Q: What does r²SCAN give for CaF2-type platinum dialuminide?
A: The density of states within about 0.2 eV of the Fermi level is 0.375 states/eV per atom and the mean Fermi velocity is 10.37 10⁵ m/s.